Simulation summary

tetragonal Ga₅Sn₄ in I4/mmm was studied in DFT-r2SCAN, where its bulk resistivity times mean free path along the axis where the product is largest equals 7.44 ×10⁻¹⁶ Ω m².

tetragonal La₂NiRh₃Sn₄ in P4̄m2 was studied in DFT-r2SCAN, where its absorption cross section per unit volume of a small sphere in water from 400 to 700 nm equals 24 μm²/μm³ and its absorption cross section per unit volume of a small sphere in water from 700 to 1350 nm equals 7.8 μm²/μm³.

tetragonal TiTaCrRu in P4mm was studied in DFT-r2SCAN, where its partial DOS of Ti 3d states at EF per eV and Ti atom equals 0.39, its partial DOS of Ta 5d states at EF per eV and Ta atom equals 0.29, its partial DOS of Cr 3d states at EF per eV and Cr atom equals 0.66 and its partial DOS of Ru 4d states at EF per eV and Ru atom equals 0.21.

Within r2SCAN+U shifted to the HSE06 gap, cubic K₄PaU₃O₁₂ in Im3̄m is found to have a direct absorption onset at α = 10 μm⁻¹ of 5.18 eV, a direct absorption coefficient at 589 nm of 0.00 per μm and an ideal solar cell efficiency for a 0.5 μm thick absorber with direct absorption only of 0.0 %.

Within r2SCAN+rVV10, monoclinic Ba₈BiP₄ in C2/m is found to have a Fermi-level density of states g(EF) in the presence of SOC of 0.18 per eV per atom.

Within DFT-r2SCAN, tetragonal ordered SrMg₀.₂Zn₀.₈ in P4/mmm is found to have a color coordinate L* of 83, a CIELAB red-green coordinate a* of -2, a CIE b* of 1 and a C* of 2.

Within DFT-r2SCAN, Li2AlRhO4 in C2/m is found to have a me* of 1.30 m0.

scheelite erbium orthovanadate was studied in DFT-HSE06 (remark: 4f levels left out), where its computed smallest direct gap equals 4.27 eV.

Within DFT-r2SCAN, wurtz-stannite Li₂CdGeO₄ is found to have a me* of 0.37 m0.

orthorhombic Mg₂AgIn in Pmm2 was studied in DFT-r2SCAN, where its Re εr at 633 nm wavelength equals -23 and its imaginary dielectric function ε2(633 nm) equals 23.

orthorhombic Ca₃IrSi₃ in Cmcm was studied in DFT-r2SCAN, where its C11 equals 169 GPa, its C12 equals 44.6 GPa, its C13 equals 55.1 GPa, its C22 equals 134 GPa, its C23 equals 39.6 GPa and its C33 equals 139 GPa.

tetragonal Ga₂SbTe₄ in P4/nnc was studied in r2SCAN+rVV10, where its DOS effective mass md* of the conduction band equals 0.42 m0, its Nc at room temperature equals 6.9e+18 cm^-3, its spacing of the two lowest CBs equals 0.00 eV, its hole eff. mass equals 0.55 m0, its valence-band density-of-states effective mass equals 1.2 m0 and its effective valence band density of states (300 K) equals 3.1e+19 cm^-3.

Within DFT-r2SCAN, rhombohedral Nb₃Mo₃SnSi in R3 is found to have an electric field gradient (EFG) Vzz at niobium nuclei of 4.38 ×10²¹ V/m², a niobium electric field gradient (EFG) asymmetry parameter of 0.13, a size of the Nb NMR quadrupolar coupling CQ of 33.9 MHz, a highest-frequency Nb NQR line of 5.64 MHz, an electric field gradient (EFG) Vzz at molybdenum nuclei of 7.32 ×10²¹ V/m² and a molybdenum electric field gradient (EFG) asymmetry parameter of 0.02.

Within DFT-r2SCAN, tetragonal TbRu₂Si₂ in I4/mmm is found to have an ε2^inter(3 eV) of 10 and an ε2^inter(5 eV) of 9.5.

orthorhombic CsRb₂PbBr₅ in Immm was studied in r2SCAN+rVV10, where its nearest-neighbour bond length d(Pb–Br) equals 2.86 angstrom, its nearest-neighbour bond length d(Rb–Br) equals 3.35 angstrom and its nearest-neighbour bond length d(Cs–Br) equals 4.01 angstrom.

Within DFT-r2SCAN, SrGa12O19 in P63mc is found to have an energy above hull (E_hull) of 0.0 meV atom⁻¹, an atomisation energy per atom of 4.98 eV per atom and a ρ of 6.14 g/cc.

Within DFT-r2SCAN, Mg8Pd2Zn in C2/m is found to have a bulk resistivity times mean free path along the axis where the product is largest of 18.7 ×10⁻¹⁶ Ω m².

orthorhombic Sr₂AgGe₃ in Fmmm was studied in DFT-r2SCAN, where its K0 equals 54 GPa.

Within r2SCAN + spin-orbit coupling, triclinic C₁₅H₁₅NO₂ in P1̄ is found to have a r2SCAN Eg w/ SOC of 1.71 eV.

Within DFT-r2SCAN, hexagonal ordered Sr₀.₅Ca₀.₅Cu₂Al in P6̄m2 is found to have a rigidity modulus of 32.3 GPa, a Young modulus of 82.2 GPa, a Poisson ratio of 0.27, a ρ of 4.48 g/cc, a bulk modulus B of 57.1 GPa and a universal elastic anisotropy index of 2.4.

Within r2SCAN + spin-orbit coupling, tetragonal TiVMoO₆ in P4₂nm is found to have a μ_orb of Ti (spins ∥ c) of -0.003 μB, a μ_orb of V (spins ∥ c) of -0.036 μB, a μ_orb of Mo (spins ∥ c) of -0.047 μB, a m_orb(Ti) for M ∥ [110] of -0.002 μB, a m_orb(V) for M ∥ [110] of -0.031 μB and a m_orb(Mo) for M ∥ [110] of -0.048 μB.

triclinic scandium thiophosphate in P1̄ was studied in r2SCAN+rVV10, where its B/G equals 1.62, its longitudinal sound velocity vL equals 4.12 km s⁻¹, its S-wave velocity VS equals 2.40 km s⁻¹, its mean sound speed equals 2.66 km s⁻¹, its θD equals 283 K and its amorphous limit of the lattice thermal conductivity equals 0.63 W/m-K.

Within DFT-r2SCAN, monoclinic Ba₂PbNpO₆ in C2/m is found to have a b-axis hole mass mh,b of 2.7 m0, a hole effective mass perpendicular to the ab plane of 3.0 m0 and a mh* (∥ a) of 28 m0.

Within DFT-r2SCAN, YScZn4 in Immm is found to have a Drude plasma energy ħΩ_p of 4.96 eV, an rms electron group velocity at EF of 5.56 ×10⁵ m/s, an electrical resistivity times electron MFP of 11.7 ×10⁻¹⁶ Ω m², an ωp,min of 4.41 eV, a plasma frequency along the direction where it is highest of 5.70 eV and a best-axis ρλ of 8.18 ×10⁻¹⁶ Ω m².